Crystal & Space group & System & Theory & Remark & Result \\
\hline
tetragonal Ga2AuPt2 & P4/mbm, No. 127 & - & r2SCAN+D3(BJ)-ATM & - & DOS near E_F (about ±0.2 eV) 0.230 states/eV per atom \\
tetragonal Al5ZnS8 & I-4m2, No. 119 & neutral sulfur monovacancy (V_S) (next to 3 Al and 1 Zn), 28-atom cell & BEEF-vdW & - & DOS near E_F (about ±0.4 eV) 0.175 states/eV per atom \\
MoSi2-type Ti2Pd & I4/mmm & Ru substituting for Ti, 1 in 18 & GAM & doubtful: it includes the strain energy of another functional's geometry & ΔE_sub 0.54 eV \\
monoclinic CuAg8 & C2/m, No. 12 & (100) surface plane, 8.7 Å film & WC & doubtful & DOS near E_F (about ±0.2 eV) 0.301 states/eV per atom \\
monoclinic Mg3SrBa2O6 & C2, No. 5 & - & SevenNet-0 (machine-learned potential) & - & v_t (polycrystal) 2.938 km/s; Θ_D (elastic) 379.3 K \\
Co2Ni3Al2 & C2/m & (001) surface, 11.2 Å film & WC & - & DOS near E_F (about ±0.2 eV) 1.135 states/eV per atom; spin polarization near the Fermi level -54.20 %; maximum local spin moment 1.673 μ_B \\
rhombohedral MnSe & R-3m, No. 166 & neutral selenium monovacancy (V_Se) (site 1 of 2), 24-atom cell & HSEsol & not the ground state & net spin magnetic moment per cell 55.97 μ_B; maximum local spin moment 4.606 μ_B \\
orthorhombic Pb2AcNaSe3S & Imm2, No. 44 & - & SevenNet-l3i5 (machine-learned potential) & - & ΔE_f -1.15 eV per atom \\
Ag2CuSbS4 & I-42m & I substituting for S, 1 in 16 & PET-OMat-S (machine-learned potential) & - & ΔE_sub 0.05 eV \\
rhombohedral ReLiO3 & R3c, No. 161 & (11-20) surface plane, 7.6 Å film & HSE06 & - & work function 4.68 eV \\
tetragonal GaRuMg & I4mm, No. 107 & - & r²SCAN & - & lattice constant a 3.191 Å; lattice constant c 9.021 Å; crystal density 7.054 g cm⁻³; nearest-neighbor distance averaged over all atoms 2.593 Å; shortest nearest-neighbor distance 2.527 Å \\
hexagonal SnLaMg & P-62m, No. 189 & zirconium substituting for lanthanum (Zr_La), 1 in 9 & PBEsol & - & DOS near E_F (about ±0.4 eV) 0.772 states/eV per atom \\